r²SCAN with HSE06 band edges gives a Co dopant on a Mg site in Mg3Rb4H10 (Cmce, orthorhombic) (4a (0, 0, 0)) (remark: further charges may be stable) a number of unpaired electrons (q = +1) of 0.00, a number of unpaired electrons (q = 0) of 1 and a number of unpaired electrons (q = -1) of 2.